First-principles data

| Compound | Case | Method | Remark | Dissolution energy of SiO2 (α-cristobalite) with formation of monoclinic HfO2 [eV per Si] | E_vac offset change vs. undoped film (dopant-side face − far face) [eV] |
|---|---|---|---|---|---|
| free-standing (-111) slab of monoclinic (P21/c) Hf0.5Zr0.5O2 with 6 cation layers | Hf and Zr in alternate planes, 2×1 cell, bare, doped with 1 Si for Hf per 88 Å² cell, dopants in the outermost cation layer | r2SCAN+rVV10 | not checked against measurements | 0.899 | 0.43 |